Simulation summary

We ran ωB97X-D3(BJ) on gaseous BN (name: boron mononitride) and found that its B-N distance is 1.318 Å.
When one H2 molecule in amorphous SiO_x network with stoichiometry x = 1.75 (represented by Si40O70) (at one cell's lowest site, centred 3.07 Å from the nearest atom of the undisturbed glass, closest contact H to O 2.85 Å) is calculated with PBE0-D3(BJ) on r2SCAN+rVV10 geometries (remark: not checked against measurements; the glass is a bond-switching model), the solution energy (from the free gas, negative if bound) is -0.15 eV.
We ran transition-state theory on optB88-vdW//r2SCAN+rVV10 on the reaction Si-H* + TiI4 → Si-I* + TiHI3 on Si(100) (2×1) reconstructed surface with every dimer atom capped by one H (1.18 nm² cell, gas at 10 Pa) (remark: r2SCAN+rVV10 missed its lab check on sticking probabilities) and found that its Arrhenius activation energy of the reaction from the adsorbed state (250 °C) is 1.04 eV, its log10 of the rate constant of the reaction from the adsorbed state in s⁻¹ (250 °C) is 2.2, its log10 of the reverse rate constant in s⁻¹ (250 °C) is 9.4 and its log10 of the reaction probability per collision (250 °C) is -10.2.
We ran optB88-vdW//rev-vdW-DF2 on the (010) titanium monosilicide surface (Pnma) (axes: 6.5 × 3.6 × 5.0 Å) (remark: not checked against measurements) and found that its work function is 4.20 eV.
When heavily zinc-doped GaAs (F-43m, 1.4×10²¹ dopant atoms/cm³ on 6.25% of the gallium sites) (periodic array of neutral dopants, at the undoped r2SCAN lattice, no spin-orbit coupling) is calculated with DFT (r2SCAN) (remark: the same calculation in HSE06 missed its lab check), the rise of the absorption edge is 0.622 eV, the optical effective mass of the holes is 0.439 m_e and the unscreened plasma energy is 2.08 eV.
We ran DFT (r2SCAN) on O migration by the interstitial mechanism in RhAl (Pm-3m) (remark: not checked against measurements) and found that its migration barrier for diffusion in three dimensions (without zero-point energy) is 0.36 eV and its migration barrier for diffusion in three dimensions (with zero-point energy) is 0.35 eV.
When one Kr atom in normal-density amorphous SiO2 generated by bond switching (at one cell's bottleneck, in a ring of 7 Si and 7 O atoms, centred 2.3 Å from the nearest atom of the undisturbed glass, closest contact Kr to O 2.68 Å) is calculated with r2SCAN+rVV10 (remark: the glass is a bond-switching model), the length of the hop over the barrier is 4.4 Å, the largest net move of an atom of the glass in the hop over the barrier is 0.5 Å, the barrier of that single hop from its shallower side (at coarser settings) is 0.71 eV and the barrier of that single hop from its deeper side (at coarser settings) is 0.88 eV.
When the gas-phase ion-pair formation e⁻ + PH(iPr) → P(iPr)⁺ (rearranged) + H⁻ + e⁻ is calculated with ωB97M-V//ωB97X-D3(BJ) (remark: not checked against measurements), the thermochemical threshold energy at 0 K is 10.31 eV.
When the gas-phase dissociation SnH3(iPr) → SnH2(iPr) + H is calculated with PBE0-D3(BJ)//ωB97X-D3(BJ) (remark: not checked against measurements), the bond dissociation energy at 0 K is 3.09 eV.
When the isolated neutral Si–Y diatomic system (lowest electronic state found, classical scattering by the repulsive part of the potential, Si striking Y at rest, by laboratory energy) is calculated with scalar-relativistic r2SCAN (remark: not checked against measurements), the nuclear stopping cross section (at 132 eV) is 189 eV Å², the nuclear stopping cross section (at 395 eV) is 327 eV Å², the nuclear stopping cross section (at 1316 eV) is 516 eV Å² and the nuclear stopping cross section (at 3948 eV) is 728 eV Å².
We ran ωB97M-V//ωB97X-D3(BJ) on the gas-phase dissociation RuCpH(CO)⁺ → RuCp(CO) + H⁺ (remark: not checked against measurements) and found that its dissociation energy at 0 K is 9.20 eV.
When the reaction [C6H5N]H* + MoO2Cl2 → [C6H5N]MoO2Cl* + HCl at a full inhibitor layer of aniline (bound by aniline + OH* → C6H6N* + H2O; 4.5 per nm²), less one molecule per cell, on amorphous Al2O3 surface with an OH density of 7.2 nm⁻² (1.11 nm² cell) is calculated with rev-vdW-DF2//r2SCAN+rVV10 (remark: not checked against measurements; one patch of a glass that a learned potential made; the slab has a lower form), the transition-state energy (relative to the separated reactants) is 0.28 eV, the activation barrier (from the adsorbed state) is 0.68 eV, the reaction energy (from the separated reactants to the adsorbed products) is -0.09 eV and the reaction energy (from the separated reactants to the separated products) is 0.03 eV.
When a Ga atom (bonded to 5 O at 1.92 to 2.05 Å) in amorphous Ga2O3 (a-Ga2O3) (defect-free, quenched sample 4) is calculated with LAK on r2SCAN geometries (remark: such values missed their lab check; a learned potential made the glass; the sign means little, as η is near 1), the quadrupole coupling C_Q of ⁷¹Ga is -19.5 MHz.
When the gas-phase ion-pair formation e⁻ + Si(NSi2H6) → Si⁻ + NSi2H6⁺ (rearranged) + e⁻ is calculated with ωB97M-V//ωB97X-D3(BJ) (remark: not checked against measurements), the thermochemical threshold energy at 0 K is 8.99 eV.
When the surface reaction WOF4* + SiCl3* ⟶ WOF3* + SiCl3F* on the Si-terminated tetragonal WSi2(112) slab is calculated with harmonic transition-state theory on optB88-vdW//rev-vdW-DF2 (remark: the same calculation in rev-vdW-DF2 missed its lab check on barriers; further bonds break past the saddle), the log10 of the forward rate constant in s⁻¹ (200 °C, per site at unit coverages) is 4.0, the log10 of the forward rate constant in s⁻¹ (300 °C, per site at unit coverages) is 5.4, the log10 of the forward rate constant in s⁻¹ (400 °C, per site at unit coverages) is 6.4 and the log10 of the backward rate constant in s⁻¹ (300 °C, per site at unit coverages) is -3.0.
We ran a collision-limit estimate on ωB97M-V//PBE0-D3(BJ) on the gas-phase reaction Al(dmae)3 → Al(dmae)2 + dmae (dmae: 2-dimethylaminoethoxo) (remark: not checked against measurements) and found that its log10 of an upper bound on the high-pressure rate constant in s⁻¹ (200 °C) is -37.6, its log10 of an upper bound on the high-pressure rate constant in s⁻¹ (300 °C) is -27.3 and its log10 of an upper bound on the high-pressure rate constant in s⁻¹ (400 °C) is -20.0.
When the gas-phase ion-pair formation e⁻ + BH2(SMe) → BH2⁺ + SMe⁻ + e⁻ is calculated with ωB97M-V//ωB97X-D3(BJ) (remark: not checked against measurements), the thermochemical threshold energy at 0 K is 11.17 eV.
We ran ωB97X-D3(BJ) on gaseous ZrF4(thf)⁺ (doublet, in loosely held pieces, cation of: tetrafluoro(tetrahydrofuran)zirconium) and found that its Hirshfeld charge on the Zr atom is 1.08 e, its least positive Hirshfeld charge on one F atom is -0.27 e, its most positive Hirshfeld charge on one F atom is -0.24 e, its Hirshfeld spin population on the Zr atom is 0.00 and its Hirshfeld spin population on each F atom is 0.00.
When the reaction MoO2F(g) + e⁻ → MoOF⁺(g) + O(g) + 2e⁻ is calculated with PBE0-D3(BJ)//ωB97X-D3(BJ) (remark: not checked against measurements), the thermochemical threshold energy at 0 K is 14.58 eV.
When a near-interface Ga dangling bond with three As back-bonds at HfO2/GaAs(110) (1.0 Å into the GaAs from interface 2, the lower (110) face of GaAs against HfO2, total charge +1, reaction: Ga-H + H in a bond of the channel → bare Ga + H2) is calculated with HSE06 + transition-state theory with a kT/h prefactor (remark: one path at one site in one model; the bonds that change differ from those named; not checked against measurements), the log10 of the zero-point-corrected forward rate per second (at 125 °C) is 0.7, the log10 of the zero-point-corrected forward rate per second (at 400 °C) is 5.9, the log10 of the zero-point-corrected reverse rate per second (at 125 °C) is 4.7 and the log10 of the zero-point-corrected reverse rate per second (at 400 °C) is 8.3.
We ran LC-ωPBE-D3(BJ)/SMD//B3LYP-D4 on Si-Cl hydrolysis of SiH(SiH3)2-Cl by H2O (halogen-etched Si cluster model, aqueous) (3 further explicit waters, in pure water, associative path) (remark: this method missed its lab check) and found that its Gibbs energy of the reactant complex relative to the separated reactants (25 °C) is 22.0 kJ/mol, its Gibbs energy of the intermediate relative to the separated reactants (adduct, 25 °C) is 21.5 kJ/mol, its Gibbs energy of the second transition state relative to the separated reactants (Si-Cl breaks and H transfer, 25 °C) is 22.9 kJ/mol and its Gibbs energy of the product complex relative to the separated reactants (25 °C) is 9.8 kJ/mol.
We ran ωB97X-D3(BJ) on gaseous GaHF (name: fluorohydridogallium) and found that its harmonic wavenumber (mode 1 of 3 in ascending order) is 541 cm-1, its harmonic wavenumber (mode 2 of 3 in ascending order) is 652 cm-1 and its harmonic wavenumber (mode 3 of 3 in ascending order) is 1771 cm-1.
When zirconium thallium carbide MAX phase (r2SCAN structure) is calculated with hybrid DFT (HSE06), the ballistic conductance per area (across the (0001) plane) is 0.136 ×10¹⁵ S/m², the ballistic conductance per area (across the (10-10) plane) is 0.413 ×10¹⁵ S/m², the ballistic conductance per area (across the (11-20) plane) is 0.395 ×10¹⁵ S/m² and the ballistic conductance per area (across the (10-11) plane) is 0.407 ×10¹⁵ S/m².
When Al(N(CH3)2)2Br* → Al(N(CH3)2)2* + Br* on the Al-terminated Al3Ti(110) surface is calculated with rev-vdW-DF2 (remark: this method missed its lab check), the activation barrier from the adsorbed reactant is 0.31 eV and the energy of the transition state relative to the gas-phase reactant is -2.55 eV.
We ran r2SCAN + Boltzmann transport with a constant mean free path on Zn2BaSi2 (I4/mmm) (r2SCAN structure) (remark: this method missed its lab check; a component's sign depends on the scattering that is assumed) and found that its ordinary weak-field Hall coefficient at 295 K (negative if electron-like) (field along a) is 8.32 ×10⁻¹⁰ m³/C, its ordinary weak-field Hall coefficient at 295 K (negative if electron-like) (field along c) is 2.36 ×10⁻¹⁰ m³/C and its ordinary weak-field Hall coefficient at 295 K (negative if electron-like) (averaged over directions) is 6.33 ×10⁻¹⁰ m³/C.
When ethanol adsorbed on AlN(0001) with θ(NH2) = 0.75 and θ(NH3) = 0.25 per top-layer Al atom (1.00 nm² cell) is calculated with rev-vdW-DF2//r2SCAN+rVV10 (remark: not checked against measurements; the polar slab has an unscreened field), the molecular adsorption energy (negative if bound) is -0.42 eV.
We ran r2SCAN+rVV10 on Pca2₁ Hf0.5Zr0.5O2 with 9.38% Mg on cation sites, compensated by vacancies on 4.69% of O sites (stress-free, one quasi-random Zr15Hf14Mg3O61 cell, single domain, axis 1 the long one and 3 along the polarization as counted from fluorite) (remark: not checked against measurements) and found that its piezoelectric constant d33 is -1.9 pm/V, its piezoelectric constant d31 is 3.3 pm/V, its piezoelectric constant d32 is -3.0 pm/V, its piezoelectric constant d15 is 4.2 pm/V, its piezoelectric constant d24 is 14.9 pm/V and its piezoelectric constant d33,f of a clamped film (along c) is -2.03 pm/V.
We ran r2SCAN+rVV10//rev-vdW-DF2 on HCN* on the Si-terminated hexagonal MoSi2(10-11) surface (remark: the same calculation in rev-vdW-DF2 missed its lab check) and found that its adsorption energy (negative if bound) is -2.28 eV and its formation energy (against CH4(g), NH3(g) and H2(g)) is 1.30 eV.
When an isolated pair of neutral Ne and Xe atoms (lowest electronic state found, relative to the separate atoms) is calculated with scalar-relativistic PBE0 (remark: the same calculation in r2SCAN missed its lab check on noble gases' repulsion below 80 eV), the interaction energy (0.2 Å apart) is 9622.8 eV, the interaction energy (0.25 Å apart) is 5931.8 eV, the interaction energy (0.3 Å apart) is 3938.2 eV, the interaction energy (0.35 Å apart) is 2750.8 eV, the interaction energy (0.4 Å apart) is 1962.0 eV and the interaction energy (0.45 Å apart) is 1419.8 eV.
We ran rev-vdW-DF2 on Se adsorbed on free-standing single-layer 2H-WSe2 (remark: not checked against measurements) and found that its formation energy when neutral (from solid Se) is 1.43 eV, its formation energy when neutral (W-rich) is 2.17 eV and its formation energy when neutral (Se-rich) is 1.43 eV.
We ran r2SCAN+rVV10 on perovskite CaHfO3 ((110) film at -2% biaxial strain, space group Pnma) (remark: not checked against measurements) and found that its effective coordination number of Hf is 6, its largest displacement of Hf from its ideal site is 0.00 Å and its largest displacement of O from its ideal site is 0.65 Å.
We ran DFT (r2SCAN) on H-decorated O vacancy near the interface of amorphous SiO2 on amorphous InGaZnO4 (6.3 Å into the amorphous InGaZnO4 from interface 2) (remark: one site in one model; one charge is only metastable; the glass itself may hold the carrier; the passivant doesn't stay bonded at the defect; an unsure charge correction; the same calculation in HSE06 missed its lab check) and found that its transition level above valence band of amorphous InGaZnO4 (+3/+1) is 1.87 eV.